Calculated properties

Formula & Space group & Method & Remark & Enthalpy of mixing ΔH$_{mix}$ from the F$\bar{4}$3m end members CdO and CdS [meV/atom] \\
\hline
Cd$_2$SO & P$\bar{4}$m2 & PBE+D3(BJ) & doubtful: the cell and its end members may not have kept one structure & 51.07 \\